Calculated properties

r²SCAN molecular dynamics predicts that the recoil ejection of TiCl from the surface of (100) surface of TiN, initially bare, where 2.8 N per nm² are each replaced by 3 Cl (one trajectory at a recoil energy of 10.74 eV, collective outward-normal kick to TiCl including bridging ligands, 1 Ti-N, 3 Ti-Cl and 1 Cl-Ti surface bonds, Ti 0.48 Å below the highest atom, 0.71 nm² cell, 0 K) has a greatest force pulling the TiCl back of 3.28 eV/Å, a rise of the TiCl at the greatest force of 0.240 Å, an angle of its flight from the normal (as the TiCl comes clear) of 22 degrees, a kinetic energy of its lateral motion (as the TiCl comes clear) of 0.19 eV, a kinetic energy of its rotation and vibration (as the TiCl comes clear) of 1.78 eV and a kinetic energy of the slab (as the TiCl comes clear) of 0.65 eV.